DFT results

LAK on r2SCAN geometries predicts that a Zn atom (neighbours O at 1.88, 1.93 and 2.02 Å; nearest metal In at 2.79 Å; 2.87 Å from the defect) at an O vacancy holding one H (charge 0; as H on metal; the missing O was bonded to 2 In and 1 Zn; nearest metals Zn at 2.0 Å, In at 2.1 Å, In at 2.6 Å, Zn at 2.8 Å and Zn at 3.0 Å) in indium zinc oxide (amorphous, 1 In per 5 Zn) (remark: not checked against measurements; a learned potential made the glass; it may ionize in a larger cell; the isotropic part lacks core polarization; this form is never the stable one in HSE06) has an isotropic ⁶⁷Zn hyperfine coupling constant of 214 MHz, a principal ⁶⁷Zn hyperfine coupling constant of smallest magnitude of 200 MHz, a principal value of A(⁶⁷Zn) with the second-largest magnitude of 204 MHz and a ⁶⁷Zn HFC tensor principal value of greatest magnitude of 237 MHz. r2SCAN gives a Zn atom (neighbours O at 1.91, 1.93 and 2.00 Å; nearest metal Zn at 2.78 Å; 2.27 Å from the defect) at an O vacancy holding one H (charge 0; as H on metal; the missing O was bonded to 1 In and 2 Zn; nearest metals Zn at 1.6 Å, In at 2.1 Å, Zn at 2.3 Å, In at 2.9 Å and Zn at 3.4 Å) in indium zinc oxide (amorphous, 1 In per 1 Zn) (remark: not checked against measurements; a learned potential made the glass; the isotropic part lacks core polarization; this form is never the stable one in HSE06) an isotropic ⁶⁷Zn hyperfine coupling constant of 102 MHz, a principal ⁶⁷Zn hyperfine coupling constant of smallest magnitude of 93.0 MHz, a principal value of A(⁶⁷Zn) with the second-largest magnitude of 97.0 MHz and a ⁶⁷Zn HFC tensor principal value of greatest magnitude of 117 MHz. r2SCAN predicts that a Zn atom (neighbours O at 1.94, 2.02, 2.03 and 2.04 Å; nearest metal In at 3.03 Å; 2.08 Å from the defect) at an O vacancy holding one H (charge 0; as H on metal; the missing O was bonded to 2 Ga and 1 Zn; nearest metals Ga at 1.8 Å, Ga at 1.9 Å, Zn at 2.1 Å, Zn at 3.5 Å and In at 3.7 Å) in non-crystalline In–Ga–Zn oxide with [In]:[Ga]:[Zn] = 1:4:1 (remark: not checked against measurements; a learned potential made the glass; it may ionize in a larger cell; the isotropic part lacks core polarization; this form is never the stable one in HSE06) has an isotropic ⁶⁷Zn hyperfine coupling constant of 30.8 MHz, a principal ⁶⁷Zn hyperfine coupling constant of smallest magnitude of 27.3 MHz, a principal value of A(⁶⁷Zn) with the second-largest magnitude of 28.3 MHz and a ⁶⁷Zn HFC tensor principal value of greatest magnitude of 36.8 MHz. r2SCAN predicts that a Zn atom (neighbours O at 1.99, 2.02 and 2.04 Å; H at 1.71 Å; nearest metal Zn at 2.90 Å; 1.71 Å from the defect) at an O vacancy with one H 3.0 Å away (charge 0; as H on metal; the missing O was bonded to 2 Ga and 2 Zn; the metals nearest to the vacant site are Ga at 1.9 Å, Zn at 2.1 Å, Ga at 2.1 Å, Zn at 3.2 Å and Ga at 3.2 Å) in gallium zinc oxide (amorphous, 2 Ga per 1 Zn) (remark: not checked against measurements; a learned potential made the glass; the isotropic part lacks core polarization; this form is never the stable one in HSE06) has an isotropic ⁶⁷Zn hyperfine coupling constant of 47.4 MHz, a principal ⁶⁷Zn hyperfine coupling constant of smallest magnitude of 44.3 MHz, a principal value of A(⁶⁷Zn) with the second-largest magnitude of 45.4 MHz and a ⁶⁷Zn HFC tensor principal value of greatest magnitude of 52.5 MHz. HSE06 on r2SCAN geometries gives a Zn atom (neighbours O at 1.91, 1.91 and 2.15 Å; nearest metal Ga at 2.78 Å; 1.67 Å from the defect) at an O vacancy holding one H (charge 0; as H on metal; the missing O was bonded to 1 In, 1 Ga and 1 Zn; nearest metals Zn at 1.7 Å, Ga at 1.8 Å, In at 2.3 Å, Zn at 3.4 Å and Zn at 3.5 Å) in non-crystalline In–Ga–Zn oxide with [In]:[Ga]:[Zn] = 5:1:6 (remark: not checked against measurements; a learned potential made the glass; it may ionize in a larger cell; the isotropic part lacks core polarization; this form is never the stable one in HSE06) an isotropic ⁶⁷Zn hyperfine coupling constant of 125 MHz, a principal ⁶⁷Zn hyperfine coupling constant of smallest magnitude of 113 MHz, a principal value of A(⁶⁷Zn) with the second-largest magnitude of 118 MHz and a ⁶⁷Zn HFC tensor principal value of greatest magnitude of 142 MHz. HSE06 on r2SCAN geometries gives a Zn atom (neighbours O at 1.90, 2.05 and 2.09 Å; nearest metal Zn at 2.65 Å; 1.9 Å from the defect) at an O vacancy holding one H (charge 0; as H on metal; the missing O was bonded to 1 Ga and 3 Zn; nearest metals Zn at 1.8 Å, Ga at 1.9 Å, Zn at 1.9 Å, Zn at 2.0 Å and Zn at 3.7 Å) in gallium zinc oxide (amorphous, 1 Ga per 1 Zn) (remark: not checked against measurements; a learned potential made the glass; it may ionize in a larger cell; the isotropic part lacks core polarization; this form is never the stable one in HSE06) an isotropic ⁶⁷Zn hyperfine coupling constant of 387 MHz, a principal ⁶⁷Zn hyperfine coupling constant of smallest magnitude of 374 MHz, a principal value of A(⁶⁷Zn) with the second-largest magnitude of 377 MHz and a ⁶⁷Zn HFC tensor principal value of greatest magnitude of 409 MHz.